DFT results

With r2SCAN0+SOC, we obtain for ZnCd2STe2 (space group No. 8) a calculated band-gap energy of 2.33 eV.

With HSE12s, we obtain for AgAuSc (space group No. 107) (+2% uniaxial strain along [110], other dimensions held) a calculated band-gap energy of 0.00 eV.